DFT results

Calculations on Zr3AlC (zirconium aluminum carbide) (Cmcm) with PBEsol yield a DOS within ~0.4 eV of E_F of 0.710 states/eV per atom.
With PBEsol, we obtain for MgAu6 (P4/mmm) a DOS within ~0.4 eV of E_F of 0.281 states/eV per atom.
With HSE06, we obtain for V_Au^{0} in MgAuSb (magnesium gold antimonide) (I-4m2) ((001)-oriented, in-plane biaxial strain of -2%, supercell size 24 atoms) a DOS within ~0.4 eV of E_F of 0.118 states/eV per atom.
With OFR2, we obtain for the Mn-Pd compound Mn2Pd3 (I4/mmm) (remark: not the ground state) a DOS within ~0.4 eV of E_F of 0.471 states/eV per atom, a degree of spin polarisation around E_F of -22.10 % and a maximum site-projected spin moment of 4.013 μB. Experimentally, Mn2Pd3 (phase not stated) has an ordered moment of 4.3 μB (for Mn, neutron diffraction).
Calculations on Pd_Cu in Co-Au-Cu-Sn compound CoAuCuSn3 (P-3m1) (substitution level 1/6) with PBEsol yield a DOS within ~0.4 eV of E_F of 0.519 states/eV per atom.
Calculations on a neutral Zr vacancy in Zr2AgIn (P4/mmm) (32-atom cell) with mBEEF yield a DOS within ~0.4 eV of E_F of 0.789 states/eV per atom.
Calculations on V_Sr^{0} in SrRu2GeAs (I4mm) (25 atoms/cell) with r2SCAN+SOC yield a DOS within ~0.4 eV of E_F of 0.517 states/eV per atom.
Calculations on Ni2Si (nickel silicide) (Pmmn) with AM05 yield a DOS within ~0.4 eV of E_F of 0.449 states/eV per atom.
Calculations on a neutral Ni vacancy in Ti2CoNi2Si10 (R-3m) (45-atom cell) with HSE03 yield a DOS within ~0.4 eV of E_F of 0.254 states/eV per atom.
Calculations on P substituting for C (next to 2 Hf and 4 V) in Hf2VC3 (I4/mmm) (1 in 15) with BLYP yield a DOS within ~0.4 eV of E_F of 0.334 states/eV per atom.
Calculations on TaSi3C4 (P3m1) with r²SCAN (remark: doubtful: the average over energy may be far from the value at the Fermi level itself, and can even change the other way) yield a DOS within ~0.4 eV of E_F of 0.239 states/eV per atom.
With r²SCAN, we obtain for the Ti-Fe-Rh compound Ti4FeRh (P4/mmm) a DOS within ~0.4 eV of E_F of 0.877 states/eV per atom.
Calculations on Ir_Zn^{0} in Sr-Ir-Cu-Zn compound SrIrCuZn (R3m) (32 atoms/cell) with PBEsol yield a DOS within ~0.4 eV of E_F of 0.491 states/eV per atom.
With r2SCAN+SOC, we obtain for V_Pd^{0} in Cs2PdAuO4 (cesium palladium gold oxide) (Amm2) (32 atoms/cell) a DOS within ~0.4 eV of E_F of 0.649 states/eV per atom.
With r2SCAN+rVV10, we obtain for Zn substituting for Pd in CoPdNi2 (P-6m2) (1 in 9) a DOS within ~0.4 eV of E_F of 1.016 states/eV per atom, a degree of spin polarisation around E_F of -68.72 % and a maximum site-projected spin moment of 2.094 μB.
Calculations on TiTa2NbC4 (titanium tantalum niobium carbide) (P4mm) with r²SCAN yield a DOS within ~0.4 eV of E_F of 0.307 states/eV per atom.
With r2SCAN+SOC, we obtain for V_Ag^{0} (site 1 of 3) in Ba-Ag-Ga-Al compound Ba2Ag4Ga3Al (C222) (30 atoms/cell) a DOS within ~0.4 eV of E_F of 0.562 states/eV per atom.
Calculations on LaCu2O4 (lanthanum copper oxide) (I41/a) with r²SCAN yield a DOS within ~0.4 eV of E_F of 0.221 states/eV per atom, a degree of spin polarisation around E_F of 77.41 % and a maximum site-projected spin moment of 0.322 μB.
Calculations on V_Ag^{0} (site 6 of 7) in Pt-Ag compound Pt5Ag7 (Pm) (36 atoms/cell) with r²SCAN yield a DOS within ~0.4 eV of E_F of 0.470 states/eV per atom.
Calculations on Nb_Sc in Y-Sc-Rh-Ni compound YScRhNi (F-43m) (substitution level 1/8) with r2SCAN+SOC yield a DOS within ~0.4 eV of E_F of 0.642 states/eV per atom.
With mBEEF, we obtain for V_Ga^{0} in Zr10Ga3Sb3 (zirconium gallium antimonide) (P-62m) (32 atoms/cell) a DOS within ~0.4 eV of E_F of 0.694 states/eV per atom.
With r2SCAN+D3(BJ), we obtain for NbSe2 (niobium selenide) (Cmcm) a DOS within ~0.4 eV of E_F of 0.712 states/eV per atom.
With HSE06, we obtain for Au_Rh in Mg-Rh-Sn compound Mg2RhSn (P63/mmc) (substitution level 1/8) a DOS within ~0.4 eV of E_F of 0.242 states/eV per atom.
With WC, we obtain for Heusler-type Mn3Si (remark: doubtful) a DOS within ~0.4 eV of E_F of 0.958 states/eV per atom, a degree of spin polarisation around E_F of 63.92 % and a maximum site-projected spin moment of 2.160 μB. In the lab, it shows an ordered moment of 0.2 μB (Heusler type, for Mn, Mn II site, approximate).
Calculations on K_Ba in Ba-Ca-La-Ag compound BaCa2LaAg4 (R-3m) (substitution level 1/4) with r²SCAN yield a DOS within ~0.4 eV of E_F of 0.670 states/eV per atom.
Calculations on Sn_Zr^{0} (14-fold site) in Zr-Al-Sn compound Zr5Al2Sn (Fmmm) (32 atoms/cell) with PBEsol yield a DOS within ~0.4 eV of E_F of 1.018 states/eV per atom.
With rev-vdW-DF2, we obtain for Cr3Si-type Nb3Si a DOS within ~0.4 eV of E_F of 1.094 states/eV per atom.
Calculations on Mg8LaSb6 (magnesium lanthanum antimonide) (R-3) with r²SCAN yield a DOS within ~0.4 eV of E_F of 0.210 states/eV per atom.
Calculations on Si_Al (next to 6 Al, 3 Co, 2 Rh and 3 Ru) in Ru-Rh-Co-Al compound RuRhCoAl3 (P3m1) (substitution level 1/18) with r2SCAN+rVV10 yield a DOS within ~0.4 eV of E_F of 0.217 states/eV per atom.
With PBEsol, we obtain for Ti2CrCN2 (I4mm) (remark: not the ground state) a DOS within ~0.4 eV of E_F of 0.399 states/eV per atom, a degree of spin polarisation around E_F of 15.44 % and a maximum site-projected spin moment of 2.001 μB.
Calculations on Ta5MoSi8 (tantalum molybdenum silicide) (Amm2) with rMS-RPBEl yield a DOS within ~0.4 eV of E_F of 0.423 states/eV per atom.
Calculations on Pt substituting for Ge in Fe3Ge (Fm-3m) (1 in 8) with PBEsol yield a DOS within ~0.4 eV of E_F of 0.926 states/eV per atom, a degree of spin polarisation around E_F of -12.40 % and a maximum site-projected spin moment of 2.546 μB.